{"formula": "In₂GaAlSb₄", "sg": "Fmm2, orthorhombic", "case": "-1.5% (001) biaxial strain", "xc": "DFT (PBE)", "maximum distance from Al to its first-shell neighbors [Å]": 2.713, "strain perpendicular to the (001) plane [%]": 1.542}
{"formula": "InGaAlSb3", "sg": "Imm2", "case": "-2% biaxial strain in the (100) plane", "xc": "DFT (PBEsol)", "maximum distance from Al to its first-shell neighbors [Å]": 2.669, "strain perpendicular to the (100) plane [%]": 1.428}
{"formula": "CoNiAl₂", "sg": "P2/m, monoclinic", "case": "+1.5% (010) biaxial strain", "xc": "DFT (PBEsol)", "maximum distance from Al to its first-shell neighbors [Å]": 2.713, "strain perpendicular to the (010) plane [%]": -1.215}
{"formula": "TbAl₄", "sg": "Imma, orthorhombic", "case": "-1% (001) biaxial strain", "xc": "DFT (PBEsol)", "maximum distance from Al to its first-shell neighbors [Å]": 3.113, "strain perpendicular to the (001) plane [%]": 0.532}
{"formula": "Sc₂InAlN₄", "sg": "P2/m, monoclinic", "case": "-1.5% (001) biaxial strain", "xc": "DFT-LDA", "maximum distance from Al to its first-shell neighbors [Å]": 2.137, "strain perpendicular to the (001) plane [%]": 0.716}
{"formula": "Al₄GaP₄Sb", "sg": "Cm, monoclinic", "case": "-3% (001) biaxial strain", "xc": "DFT (PBE)", "maximum distance from Al to its first-shell neighbors [Å]": 2.631, "strain perpendicular to the (001) plane [%]": 2.619}
{"formula": "RhCu₃Al₈", "sg": "C2, monoclinic", "case": "+1.2% (001) biaxial strain", "xc": "DFT-LDA", "maximum distance from Al to its first-shell neighbors [Å]": 3.249, "strain perpendicular to the (001) plane [%]": -1.654}
{"formula": "Sc2GaAl3N6", "sg": "Cm", "case": "-1% uniaxial strain along [001]", "xc": "DFT (PBEsol)", "maximum distance from Al to its first-shell neighbors [Å]": 1.981, "average strain perpendicular to the loading direction [%]": 0.294}